Task: estimate the GGA-PBEsol result for rhombohedral Ba₃SnS₄O [R3m, #160].
Answer: lowest zone-centre optic mode frequency (negative when imaginary) 43.20 cm^-1, mean high-frequency relative permittivity 5.137, direction-averaged n(0) 2.266 and birefringence Δn (n_e − n_o) -0.229

Q: What does SevenNet-0 (machine-learned potential) give for wolframite-type nickel tungsten oxide (biaxially strained by -1% in the (001) plane) (remark: not the ground state)?
A: The lowest zone-centre optic mode frequency (negative when imaginary) is 93.55 cm^-1.

Q: What does GGA-PBEsol give for tetragonal AgBiF₄ [I4₁/amd, #141] (biaxially strained by +1.6% in the (001) plane)?
A: The lowest zone-centre optic mode frequency (negative when imaginary) is 31.09 cm^-1.

Task: estimate the HSE result for tetragonal AgGa₄AlTe₈ [P4̄2m, #111].
Answer: lowest zone-centre optic mode frequency (negative when imaginary) 35.77 cm^-1

Task: estimate the GGA-PBEsol result for tetragonal TiIrRhGa [I4̄m2, #119].
Answer: lowest zone-centre optic mode frequency (negative when imaginary) 134.9 cm^-1, e-ph resistivity at 300 K (I ∥ ab) 66.82 μΩ cm, phonon-limited resistivity along the c axis at 300 K 6.662 μΩ cm, λ 0.286 and electron mean free path (EMFP) at 300 K 12.44 nm

Q: What does SevenNet-l3i5 (machine-learned potential) give for orthorhombic Mg₄Sc₄ZnNi [Cmmm, #65] (remark: doubtful: it relaxed to a cell whose proportions differ from the given one's by over 8%)?
A: The lowest zone-centre optic mode frequency (negative when imaginary) is 49.97 cm^-1.

Task: estimate the GGA-PBEsol result for tetragonal Al₃NAs₂ [I4̄m2, #119] (biaxially strained by +3% in the (001) plane).
Answer: lowest zone-centre optic mode frequency (negative when imaginary) 83.91 cm^-1, lattice thermal conductivity at 300 K, averaged over x, y and z 13.77 W m⁻¹ K⁻¹, lattice thermal conductivity perpendicular to the c axis at 300 K 15.91 W m⁻¹ K⁻¹ and lattice thermal conductivity (κ_xx + κ_yy + κ_zz)/3 at 300 K with one isotope per element 13.77 W m⁻¹ K⁻¹

Task: estimate the r²SCAN result for Al4NP2Sb [P-4m2] (-0.8% biaxial strain in the (110) plane).
Answer: lowest zone-centre optic mode frequency (negative when imaginary) 70.20 cm^-1

Task: estimate the r²SCAN result for rhombohedral In₃Al₂P₂As₃ [R3m, #160].
Answer: lowest zone-centre optic mode frequency (negative when imaginary) 37.12 cm^-1

Task: estimate the GGA-PBEsol result for monoclinic KNaTl₂Br₄ [P2/m, #10].
Answer: lowest zone-centre optic mode frequency (negative when imaginary) 25.65 cm^-1, mean high-frequency relative permittivity 3.764 and direction-averaged n(0) 1.940

Q: What does AM05 give for tetragonal YCuOS [P4/nmm, #129] (at a pressure of 5 GPa)?
A: The lowest zone-centre optic mode frequency (negative when imaginary) is 75.85 cm^-1.

Q: What does HSE12s give for SrCa2Zn [P4/mmm]?
A: The lowest zone-centre optic mode frequency (negative when imaginary) is 56.96 cm^-1.

Q: What does HSE give for hexagonal SrHOBr [P6₃mc, #186]?
A: The lowest zone-centre optic mode frequency (negative when imaginary) is 35.04 cm^-1.

Task: estimate the PET-OMAD-S (machine-learned potential) result for CsCl-type ruthenium monosilicide [Pm3̄m, #221] (uniaxially strained by -3.6% along [111]).
Answer: lowest zone-centre optic mode frequency (negative when imaginary) 208.5 cm^-1

Q: What does GGA-PBEsol give for monoclinic Al₄BAs₃Sb₂ [Cm, #8] (at the lattice parameters of Ga₄BAs₃Sb₂)?
A: The lowest zone-centre optic mode frequency (negative when imaginary) is 59.87 cm^-1.

Q: What does MACE-MPA-0+D3(BJ) (machine-learned potential) give for monoclinic Sr₂As₂O₂S₃ [C2/m, #12]?
A: The lowest zone-centre optic mode frequency (negative when imaginary) is -126.0 cm^-1.